Simulation summary

We ran PET-OMat-S (machine-learned potential) on a (10-10)-oriented hexagonal In₃P₂As surface in P6₃mc (thickness t = 3.6 Å) and found that its surface energy is 0.39 J/m2.
We ran r2SCAN on monoclinic Cs₂SrZn₂S₄ in C2/m (remark: doubtful) and found that its directionally averaged hole effective mass (harmonic mean) is 0.968 m_0.